Calculated properties

Calculations on a phosphorus substitutional on germanium in Si4GeC3 (P-43m, #215) (substitution level 1/4) with r²SCAN+rVV10 (remark: doubtful: it includes the strain energy of another functional's geometry) yield a substitution energy of -2.6 eV.
With PBE+D3(BJ), we obtain for an oxygen substitutional on nitrogen in hexagonal antiperovskite Ba3NaN (substitution level 1/6) (remark: doubtful: it includes the strain energy of another functional's geometry) a substitution energy of -3.3 eV.
Calculations on a platinum substitutional on sodium in thenardite (anhydrous sodium sulfate) (Fddd, #70) (substitution level 1/8) with PET-OMat-S (machine-learned potential) yield a substitution energy of 6.0 eV.
With r2SCAN, we obtain for a niobium substitutional on titanium (next to 4 C and 2 N) in Ti2CN (P4/mmm, #123) (substitution level 1/16) (remark: doubtful: it includes the strain energy of another functional's geometry) a substitution energy of 1.3 eV.
With PBE, we obtain for an aluminum substitutional on indium in ZB indium(III) arsenide (substitution level 1/16) a substitution energy of -0.4 eV.
Calculations on an yttrium substitutional on hafnium in Cu3Au-type Ir3Hf (substitution level 1/8) with r2SCAN (remark: doubtful) yield a substitution energy of 1.8 eV.
With LDA, we obtain for an indium substitutional on germanium (site 2 of 2) in ordered Ge1.5Si1.5N4 (C2, #5) (substitution level 1/6) a substitution energy of 2.7 eV.
With PBE, we obtain for a mercury substitutional on aluminum (site 1 of 4) in ZrHfAl4C5 (Cm, #8) (substitution level 1/12) a substitution energy of 5.3 eV.
With PBE, we obtain for a lithium substitutional on magnesium (3-fold site) in Mg2AsI (P3m1, #156) (-0.75% biaxial strain in the (0001) plane (indexed on the ordered cell), 1 in 18) (remark: doubtful: it includes the strain energy of another functional's geometry) a substitution energy of 0.8 eV.
Calculations on Fe substituting for Co in CoF2 (P42/mnm) (under -1.6% of biaxial strain in the (001) plane, 1 in 8) with r2SCAN (remark: doubtful: it includes the strain energy of another functional's geometry) yield a substitution energy of -0.3 eV.
With LDA, we obtain for a selenium substitutional on sulfur in antimony sulfide iodide (Pnma, #62) (substitution level 1/8) (remark: doubtful: it includes the strain energy of another functional's geometry) a substitution energy of 0.2 eV.
Calculations on As substituting for S (site 4 of 4) in WMo3S8 (P-6m2) (1 in 24) with LDA (remark: doubtful: it includes the strain energy of another functional's geometry) yield a substitution energy of 2.3 eV.